First-principles data

a-Al2O3 with an IrSb metal gate
functional: r2SCAN
remark: a learned potential made the glass; this method failed a lab check: effective work function on HfO₂
gate electrode EWF: 4.62 eV